Calculated properties

Task: estimate the r²SCAN+rVV10 result for C2/m CoGe(001) on Pnnm PtGe2(010) (remark: the work of separation and contact potential missed their lab checks).
Answer: work of separation (WoS) 2.55 J/m^2 and contact potential difference Φ(CoGe) − Φ(PtGe$_2$) -0.33 eV